Calculated properties

formula, symmetry, system, expt., method, result
tetragonal LiBaInSb2, I-4m2, NSP calculation, -, r²SCAN, density 5.51 g/cc; E_coh per atom 3.06 eV/atom
hexagonal MgAuIn, P-62m, -, -, r²SCAN, density 9.20 g/cc; E_coh per atom 2.93 eV/atom; DOS at the Fermi level 0.30 per eV per atom
Rb2ScAlF8, I4/mmm, -, -, r2SCAN+rVV10, V/N 15.6 A^3/atom
tetragonal LiYAs2, P4/nmm, -, -, GGA-PBE, V/N 19.8 A^3/atom
hexagonal Re3BC, P63mc, -, -, r²SCAN, E_form -0.17 eV/atom
NiPdCu2, P4/mmm, -, -, r²SCAN, net magnetic moment μ 0.00 μB per atom
cubic TaV3Re4, Im-3m, -, -, r²SCAN, rigidity modulus 157 GPa; Young's modulus E 401 GPa
rhombohedral TcO3Cl, R3m, -, -, r2SCAN+rVV10, V/N 19.9 A^3/atom
triclinic ArNiF4, P-1, -, -, HSE, calculated bandgap 0.58 eV
tetragonal Ca2Ni3Ge2Si2, P-4m2, -, -, r²SCAN, net magnetic moment μ 0.00 μB per atom
trigonal CsAlSbCl7, P3m1, -, -, GGA-PBE, calculated bandgap 3.93 eV
tetragonal PbTiO3, P4mm, -, "formation enthalpy -1198.7 kJ/mol (macedonite, 298.15 K)", r2SCANh, E_form -2.55 eV/atom